Task: estimate the r²SCAN result for interstitial Cl at the Frank partial of vacancy type in Si (No. 227) (Burgers vector 1/3⟨111⟩, line along ⟨110⟩, fault plane (111), core structure: 5/7 ring, with every atom fourfold, one defect per 15.4 Å of line).
Answer: shortest bond length of Cl at the dislocation core in the +1 charge state 2.22 angstrom, q_Löwdin(Cl) at the dislocation core, defect charge q = +1 -0.07 e, core-centre distance of the minimum-energy site, charge +1 2.7 angstrom and excess Voronoi volume of its most stable site in the clean dislocation core, for charge state +1 4.3 %